First-principles data

r²SCAN on r²SCAN+rVV10 geometries predicts that reacted H2S (split into SH (on Si) and H (on Si)) on bare Si(100), with buckled dimers (p(2×2)) (coverage 0.85 per nm²) (remark: other products may be lower) has a shift of the vacuum level by the adsorbate (relative to the adsorbate-free surface) of 0.06 eV. r²SCAN on r²SCAN+rVV10 geometries predicts that intact adsorbed GaEt3 on am-Al2O3 with a surface OH concentration of 7.2 per nm² (coverage 0.90 per nm²) (remark: one small patch, and a learned potential made the glass; the surface is metastable, as it has a lower form) has a shift of the vacuum level by the adsorbate (relative to the adsorbate-free surface) of 0.34 eV. r²SCAN on r²SCAN+rVV10 geometries predicts that reacted CH2 (turned into CH3 (with H from the slab, on O)) on am-SiO2 with a surface OH concentration of 4.1 per nm² (coverage 0.69 per nm²) (remark: one small patch, and a learned potential made the glass; the surface is metastable, as it has a lower form; other products may be lower) has a shift of the vacuum level by the adsorbate (relative to the adsorbate-free surface) of -0.03 eV. r²SCAN on r²SCAN+rVV10 geometries predicts that reacted SiH2I2 (split into H2ISi (on O) and I (on Zn)) on InGaZnO4 (amorphous, bare surface) (coverage 0.86 per nm²) (remark: one small patch, and a learned potential made the glass; other products may be lower) has a shift of the vacuum level by the adsorbate (relative to the adsorbate-free surface) of -0.20 eV. r²SCAN on r²SCAN+rVV10 geometries gives reacted HBr (split into Br (on Hf) and H (on O)) on bare, unpassivated (001) surface of the monoclinic polymorph of HfO2 (coverage 0.95 per nm²) (remark: the surface is metastable, as it has a lower form; other products may be lower) a shift of the vacuum level by the adsorbate (relative to the adsorbate-free surface) of 0.30 eV. r²SCAN on r²SCAN+rVV10 geometries gives intact adsorbed H2S on clean β-Si3N4(0001) surface (coverage 0.67 per nm²) (remark: the surface is metastable, as it has a lower form; at best metastable, as a reacted form is lower) a shift of the vacuum level by the adsorbate (relative to the adsorbate-free surface) of -0.69 eV. r²SCAN on r²SCAN+rVV10 geometries gives reacted O2 (inserted into a surface Si-Si bond) on Si0.5Ge0.5(100)-2×1 with 1 ML of H (one on every dimer atom) (coverage 0.82 per nm²) (remark: one random arrangement of the alloy; other products may be lower) a shift of the vacuum level by the adsorbate (relative to the adsorbate-free surface) of 0.14 eV. r²SCAN on r²SCAN+rVV10 geometries predicts that intact adsorbed SiH(NMe2)3 on clean AlN(10-10) (coverage 1.08 per nm²) (remark: at best metastable, as a reacted form is lower) has a shift of the vacuum level by the adsorbate (relative to the adsorbate-free surface) of -2.12 eV.